Simulation summary

Crystal; Case; Theory; Remark; Shortest bond from adsorbate S to surface Hf [Å]; Shortest hydrogen bond (S-H···O, from the adsorbate's H to the acceptor) [Å]; Largest change in S-H bond length on adsorption [Å]
EtSH adsorbed on bare monoclinic HfO2(-111); molecular adsorption, coverage 0.76 nm⁻²; r2SCAN+rVV10; at best metastable, as a reacted form is lower in r2SCAN+rVV10; 2.78; 1.84; 0.035